DFT results

* amorphous phase of In-Ga-Zn-O with 5:1:6 cation stoichiometry, O atom (bonded to 1 In and 3 Zn; 2.96 Å from the defect) at an O vacancy with one H 3.7 Å away (charge -1; as H on metal; the missing O was bonded to 2 In and 2 Zn; the metals nearest to the vacant site are Zn at 1.8 Å, In at 2.0 Å, Zn at 2.3 Å, In at 2.7 Å and In at 3.4 Å): HSE06 on r2SCAN geometries (remark: such values missed their lab check; a learned potential made the glass; it may ionize in a larger cell; metals trap two of the electrons, and in HSE06 such forms are almost never as stable as charge +1; the sign means little, as η is near 1) ¹⁷O quadrupole coupling constant (C_Q) -2.54 MHz
* amorphous phase of In-Ga-Zn-O with 2:3:1 cation stoichiometry, O atom (bonded to 2 Ga and 1 Zn at 1.81 to 1.93 Å), quenched structure 7, no defects: r2SCAN with semicore states (remark: such values missed their lab check; a learned potential made the glass) ¹⁷O quadrupole coupling constant (C_Q) 4.60 MHz
* stibnite antimony trisulfide, Sn_Sb defect, 4c site, 5-fold coordinated by sulfur, average site–S distance 2.70 Å: DD-RSH-CAM (remark: this method missed its lab check) highest stable defect charge state 1 e, lowest stable charge state q -1 e
* gallium zinc oxide (amorphous, 2 Ga per 1 Zn), O atom (bonded to 3 Ga at 1.84 to 2.22 Å), quenched structure 3, no defects: r2SCAN with semicore states (remark: such values missed their lab check; a learned potential made the glass) ¹⁷O quadrupole coupling constant (C_Q) 5.75 MHz
* [Pd(C2H6NO)(H2O)2]+ in water, square planar, singlet, ligand bound by 1 alcohol O and 1 amine N; ligand, in any protonation state: ethanolamine: B3LYP-D4/C-PCM with no outer waters largest harmonic wavenumber 3801 1/cm
* the reaction HCHO* → CH2* + O* on Ir(100): optB88-vdW//rev-vdW-DF2 (remark: not checked against measurements) reaction energy relative to isolated adsorbed species, without coadsorbate interactions -0.30 eV
* β-Si3N4(0001) with 6.0 NH2 and 6.0 NH per nm², adsorbed product of the step N-SiCl3* + N2H4 → N-SiCl2(NHNH2)* + HCl (earlier: SiCl4 binds at N-H and loses Cl as HCl), coverage 0.67 per nm²: r2SCAN on r2SCAN+rVV10 geometries (remark: the product may have lower forms) ΔE_vac relative to the adsorbate-free surface 0.26 eV
* reaction Al(CH3CH(CH2)CH3)(dmap)* → Al(dmap)* + CH3CH(CH2)CH3* on Al-terminated NiAl(100), dmap: 1-dimethylamino-2-propoxide: optB88-vdW//rev-vdW-DF2 (remark: the same calculation in rev-vdW-DF2 missed its lab check; the saddle has no imaginary mode on a rigid slab) activation barrier relative to the adsorbed reactant 0.60 eV